Simulation summary

[DFT-LDA] orthorhombic AlGaInAs3(100) slab (space group Imm2), film 4.1 angstroms in thickness (remark: doubtful: it includes the strain energy of another functional's geometry): E_surf = 0.68 J m-2
[PET-OMAD-S (machine-learned potential)] hexagonal Ag3Au(0001) slab (space group P63/mmc), film 4.8 angstroms in thickness: E_surf = 0.95 J m-2
[rVV10] rhombohedral InAlN2(11-20) slab (space group R-3m), film 4.6 angstroms in thickness (remark: doubtful: it includes the strain energy of another functional's geometry): E_surf = 1.98 J m-2
[PET-OMat-S (machine-learned potential)] rhombohedral BeGePAs(11-20) slab (space group R3m), film 3.8 angstroms in thickness: E_surf = 0.60 J m-2
[r2SCAN meta-GGA] B2NAs (space group C2/m), (010) surface, 4.0 Å film (remark: doubtful: it includes the strain energy of another functional's geometry): E_surf = 1.32 J m-2
[PET-MAD-S 1.6 (machine-learned potential)] delafossite CoPdO2(11-20) slab, film 7.0 angstroms in thickness: E_surf = 1.95 J m-2
[DFT (PBEsol)] Pt2Ni3Cu (space group P2/m), (001) surface, 18.7 Å film (remark: doubtful: it includes the strain energy of another functional's geometry): E_surf = 2.11 J m-2
[r2SCAN meta-GGA] orthorhombic TiAg2BaS4(010) slab (space group I222), film 7.0 angstroms in thickness: E_surf = 0.26 J m-2
[PBE+D3(BJ)] HgMgSeTe (space group R3m), (11-20) surface, 6.7 Å film (remark: doubtful: it includes the strain energy of another functional's geometry): E_surf = 0.48 J m-2
[DFT (PBE)] hexagonal Co6NbGe6(10-11) slab (space group P6/mmm), film 3.7 angstroms in thickness (remark: doubtful: it includes the strain energy of another functional's geometry): E_surf = 1.69 J m-2
[PET-MAD-S 1.6+D3(BJ) (machine-learned potential)] tetragonal Al4GaAs5(100) slab (space group I-4), film 4.5 angstroms in thickness: E_surf = 1.56 J m-2
[DFT (PBEsol)] tetragonal Fe2BaAs2(100) slab, film 9.8 angstroms in thickness (remark: doubtful): E_surf = 1.53 J m-2